Calculations on I-Cu2MoS4 with r²SCAN+rVV10 yield a shear modulus of 22 GPa and a Young's modulus of 54 GPa.
Calculations on VCrGeC (P-3m1) with GGA-PBEsol yield a shear modulus of 103 GPa and a Young's modulus of 267 GPa.
Calculations on Sr2HfO4 (P42/ncm) with r²SCAN yield a shear modulus of 64 GPa and a Young's modulus of 165 GPa.
With r²SCAN+rVV10, we obtain for Mg2ScSbO6 (R3) a shear modulus of 100 GPa and a Young's modulus of 251 GPa.
With r²SCAN, we obtain for Y5Cu2Bi (I4/mcm) a shear modulus of 22 GPa and a Young's modulus of 58 GPa.
With r²SCAN+rVV10, we obtain for K3Au3Sb2 (R-3m) a shear modulus of 12 GPa and a Young's modulus of 31 GPa.
With r²SCAN, we obtain for ErMn2O5 (Pbam) a shear modulus of 96 GPa and a Young's modulus of 245 GPa.
With r²SCAN, we obtain for ZrTa2N (P4/nmm) a shear modulus of 91 GPa and a Young's modulus of 241 GPa.
Calculations on CuMg2GaS4 (I-42m) with r²SCAN+rVV10 yield a shear modulus of 26 GPa and a Young's modulus of 70 GPa.
Calculations on Sr7Au5 (C2/m) with r²SCAN yield a shear modulus of 12 GPa and a Young's modulus of 33 GPa.
Calculations on Ca6Ag2Hg (Immm) with r²SCAN yield a shear modulus of 13 GPa and a Young's modulus of 33 GPa.
With r²SCAN, we obtain for MnFeGaO4 (Imma) a shear modulus of 65 GPa and a Young's modulus of 173 GPa.
Calculations on Ir3Si2 (P-3m1) with GGA-PBEsol yield a shear modulus of 114 GPa and a Young's modulus of 300 GPa.
Calculations on TaNi2Se2S (P21/m) with r²SCAN+rVV10 yield a shear modulus of 25 GPa and a Young's modulus of 63 GPa.
Calculations on Sr3Si2 (P43212) with r²SCAN yield a shear modulus of 23 GPa and a Young's modulus of 57 GPa.
Calculations on Ta4NiB (P4/mcc) with r²SCAN yield a shear modulus of 140 GPa and a Young's modulus of 352 GPa.